DFT results

With PBEsol, we obtain for a (11$\bar{2}$0)-oriented MgBeSe$_2$ surface [P3m1, no. 156] (11.6 Å film) a valence band maximum below the vacuum level of 5.76 eV. Calculations on Br on the B site in AlB2-type ZrB$_2$ (1 in 16) with mBEEF yield a substitution energy of 8.95 eV. Calculations on CaSb [P6$_3$/mmc, no. 194] with BEEF-vdW yield a reflectance R at λ = 589 nm of 19.19 %, an index of refraction at 193 nm of 0.924 and an optical constant k at λ = 193 nm of 2.144. Calculations on a (0001)-oriented Mg$_3$Bi$_2$ surface [R$\bar{3}$c, no. 167] (17.2 Å film) with HSE06 yield a calculated band gap E$_g$ of 0.69 eV. In the lab, Mg3Bi2 (amorphous) shows an optical gap of 0.42 eV (film, annealed at 200 K, 40.4 at.% Bi, optical absorption). Calculations on N on the S site (next to 1 Ti) in Ti$_2$Sn$_3$S$_6$Se$_4$ [P$\bar{1}$, no. 2] (1 in 12) with r2SCAN+D3(BJ) yield a N(E) within ~0.4 eV of E$_F$ of 0.258 states/eV per atom. Calculations on ScInZnSe3 [Cmcm] with r²SCAN yield a hole eff. mass (directional harmonic avg.) of 0.787 mₑ. With r²SCAN, we obtain for a (110)-oriented HfZr$_2$NbN$_4$ surface [P4/mmm, no. 123] (9.0 Å film) a surface formation energy of 1.46 J/m². Calculations on Sn on the Ge site in Rh$_3$Ge$_2$ [P$\bar{3}$m1, no. 164] (1 in 12) with r²SCAN yield a substitution energy of 0.69 eV.